Task: estimate the r2SCAN+rVV10 result for the (103) surface of CsRbPdGe2 in Pmma.
Answer: work function 2.14 eV